Formula	Space group	Case	Method	Result
Ni2Ag2SnSb	P4mm, #99	on the lattice of Ag2Au2SnSb	GGA-PBEsol	N(E) within ~0.2 eV of EF 0.612 states/eV per atom
Ni3In	Pm-3m, #221	-	r2SCAN+SOC	N(E) within ~0.2 eV of EF 0.715 states/eV per atom; highest spin moment of any atom 0.342 μB; max. abs. orbital moment on a single atom 0.025 μB